Compound & Case & Theory & Remark & Result \\
\hline
W (110), bare & reaction [C8H17O3P]H* + HfCl4 → [C8H17O3P]HfCl3* + HCl at a full inhibitor layer of octylphosphonic acid (bound by OctPO3H2 → PC8H18O3* + ½ H2; 5.4 per nm²), less one molecule per cell,, supercell area 1.48 nm², p_gas = 10 Pa & transition-state theory on optB88-vdW//r2SCAN+rVV10 & not checked against measurements; from a constrained structure, not a true saddle; the reference layer relaxed to a lower form; the top may be a constrained point on the way into the layer; with estimated vibrations & log10 of the rate constant of the reaction from the adsorbed state in s⁻¹ (250 °C) -19.4 \\
amorphous HfO₂ with 6.7×10¹⁴ OH/cm² & reaction O-H* + SiCl4 → O-SiCl3* + HCl, supercell area 1.19 nm², p_gas = 10 Pa & transition-state theory on optB88-vdW//r2SCAN+rVV10 & not checked against measurements; one patch of a glass that a learned potential made & Arrhenius activation energy of desorption of the gaseous product (250 °C) 0.25 eV; log10 of the rate constant of desorption of the gaseous product in s⁻¹ (250 °C) 12.5 \\
α-cristobalite SiO2(101) with 4.9 single silanols per nm² & tricarbonyl(trimethylenemethane)ruthenium adsorbed, 1.63 nm² cell, gas at 10 Pa & transition-state theory on HSE06-D3(BJ)//r2SCAN+rVV10 & not checked against measurements & log10 of the equilibrium fractional coverage by the intact molecule, ignoring reactions (250 °C) -7.3 \\
clean TiN(100) & reaction LaCp3 → La(C5H5)2* + C5H5* (LaCp3 = tris(cyclopentadienyl)lanthanum) at a full inhibitor layer of aniline (bound by aniline → C6H6N* + ½ H2; 4.5 per nm²), supercell area 1.78 nm², p_gas = 10 Pa & transition-state theory on optB88-vdW//r2SCAN+rVV10 & not checked against measurements; a surface atom is drawn up, over an unknown barrier; from a constrained structure, not a true saddle; its electronic state is in doubt; with estimated vibrations & log10 of the rate constant of the reaction from the adsorbed state in s⁻¹ (250 °C) -62.7 \\